At the r2SCAN+rVV10 with PBEsol's Born charges and ε∞ level, rutile TiO2 with 1 Ga for Ti and 1 P for Ti in 8 formula units (lowest arrangement found, stress-free, space group Cm, the ideal rutile cell's axes a ≤ b, single domain at 0 K and fixed strain) (remark: this method missed its lab check; functionals give different space groups; the cell is polar, so this may be a frozen ferroelectric's response; its force constants are noisier than usual; undoped rutile TiO2 comes out much too soft) shows a field-induced polarization at 1 MV/cm along b in the softer sense of 7.49 μC/cm2 and a stored energy density at 1 MV/cm along the b axis for the softer field polarity of 3.49 J/cm³.